Computed values

Cs₂AuBi (space group Cmme, #67); r²SCAN+rVV10; crystal density: 6.36 g/cm3; E_compound − E_competing phases: 27 meV atom⁻¹; cohesive energy (E_coh): 2.47 eV per atom
Ni₃Ta₂S₈ (space group C2/m, #12); GGA-PBE; crystal density: 4.76 g/cm3; E_compound − E_competing phases: 19 meV atom⁻¹; cohesive energy (E_coh): 4.97 eV per atom
Cs₂YbCl₄ (space group I4/mmm, #139); r²SCAN; crystal density: 3.85 g/cm3; E_compound − E_competing phases: -2 meV atom⁻¹; cohesive energy (E_coh): 3.70 eV per atom
Ta₂MoN (space group P6₃/mmc, #194); GGA-PBE; crystal density: 13.64 g/cm3; E_compound − E_competing phases: 261 meV atom⁻¹; cohesive energy (E_coh): 7.39 eV per atom; N(E_F): 0.81 per eV per atom